Simulation summary

| crystal | space group | case | functional | result |
|---|---|---|---|---|
| MoW4Nb2Ta | Pmmm | - | HISS | density of states within about 0.4 eV of the Fermi energy 0.447 states/eV per atom |
| Au2Mg2Ca | P2/m | nickel-for-gold substitution, 1-in-12 replacement | r2SCAN | substitution energy 1.4 eV |
| (110) Al8Au surface | I4/mmm | film 12.0 angstroms in thickness | PBEsol | electron work function 4.5 eV |
| ordered ZrSnS3.5Se0.5 | Pm | - | rVV10 | G_VRH 18.23 GPa; Young's modulus (Voigt–Reuss–Hill average) 46.76 GPa; Poisson's ratio (Hill) 0.282 |
| hexagonal zirconium monoxide | P-62m | scandium-for-zirconium substitution (6-fold site), 16.7% Sc-doped | LDA | density of states within about 0.4 eV of the Fermi energy 0.288 states/eV per atom |
| InCo2FeN | P2/m | - | PBEsol+DMFT | largest lasting magnetic moment of any d shell in the paramagnetic regime 1.654 Bohr magnetons; highest instantaneous on-site magnetic moment of the d electrons 2.237 Bohr magnetons |
| SnZrS4 | Pmn21 | two-dimensional crystal, thickness of 2 layers | rev-vdW-DF2 | cleaving energy 0.3 J/m2 |
| Mn5Ni | P-62m | (10-10) surface, 7.4 Å film | PBEsol+DMFT | largest lasting magnetic moment of any d shell in the paramagnetic regime 3.627 Bohr magnetons; highest instantaneous on-site magnetic moment of the d electrons 3.761 Bohr magnetons |